First-principles data

Task: estimate the DFT-HSE06 result for Al1 Mn1 O5 Sr2 (space group Ima2, no. 46).
Answer: max. atomic moment 3.26 Bohr magnetons, magnetization 0.00 T and energetic preference for ferromagnetism over the lowest-lying alternative ordering -56 meV per magnetic atom